r2SCAN molecular dynamics gives a recoil event initiated on the oxygen sublattice of Si₂N₂O (sinoite structure with c < b < a, coordination 2 Si, 200-atom supercell at 0 K, recoil ≈3° away from [010], 74° from the nearest bond vector, path missing the Si atom 0.4 Å ahead by 1.6 Å, one trajectory with a 18.8 eV recoil) a PKA displacement at t = 28.3 fs of 2.97 Å, a PKA displacement at t = 41.78 fs of 3.79 Å, a PKA displacement at t = 63.41 fs of 4.77 Å, a PKA displacement at t = 94.25 fs of 5.52 Å, a PKA displacement at t = 141.12 fs of 5.63 Å and a PKA displacement at t = 209.39 fs of 5.12 Å.
r2SCAN molecular dynamics gives a recoiling B atom in BN (hexagonal BN structure, bonded to 3 N, 192-atom cell at 0 K, at r2SCAN+rVV10's lattice, kicked about 3° off [0001], 88° from pointing at a bonded neighbour, on a line that passes 0.2 Å from the N atom 3.2 Å ahead, one trajectory after a recoil of 39.1 eV) a PKA displacement at t = 22.97 fs of 2.17 Å, a PKA displacement at t = 34.95 fs of 1.48 Å, a PKA displacement at t = 50.59 fs of 0.26 Å, a PKA displacement at t = 76.27 fs of 0.44 Å, a PKA displacement at t = 114.59 fs of 0.55 Å and a PKA displacement at t = 171.14 fs of 0.79 Å.
r2SCAN molecular dynamics predicts that a recoiling S atom in WS2 (2H polytype, bonded to 3 W, 150-atom cell at 0 K, at r2SCAN+rVV10's lattice, kicked about 3° off [000-1], 128° from pointing at a bonded neighbour, on a line that passes 0.2 Å from the W atom 4.7 Å ahead, one trajectory after a recoil of 9.09 eV) has a PKA displacement at t = 445.59 fs of 1.99 Å and a PKA displacement at t = 663.22 fs of 1.97 Å.
r2SCAN molecular dynamics predicts that a recoil event initiated on the carbon sublattice of cubic SiC [F-43m] (single 35.7 eV recoil along [-0.2 -1 -0.57] in a 184-atom cell at 0 K, 4-fold Si coordination, launched 29° from the vector to a bonded neighbour, initial line of flight passing 0.9 Å from the Si atom 1.6 Å ahead) has a PKA displacement at t = 270.68 fs of 1.18 Å.